First-principles data

formula & space group & system & theory & result \\
\hline
TaW2B4 & Immm & - & GGA-PBEsol & D_calc 14.44 g/cm3; formation energy with respect to competing phases 14 meV atom⁻¹; density of states at the Fermi level 0.31 per eV per atom \\
tetragonal Ni₂₄Ge₈N & P4/mmm, tetragonal & spin polarisation off & r²SCAN & D_calc 9.18 g/cm3; atomisation energy per atom 4.62 eV/atom; density of states at the Fermi level 0.46 per eV per atom \\
monoclinic LaSb₃S₆ & P2₁/m, monoclinic & - & r²SCAN & D_calc 4.36 g/cm3; formation energy with respect to competing phases -1 meV atom⁻¹; atomisation energy per atom 3.79 eV/atom \\
tetragonal RhThSi₃ & I4mm, tetragonal & - & r²SCAN & D_calc 7.93 g/cm3; formation energy with respect to competing phases -15 meV atom⁻¹; atomisation energy per atom 5.91 eV/atom; density of states at the Fermi level 0.31 per eV per atom \\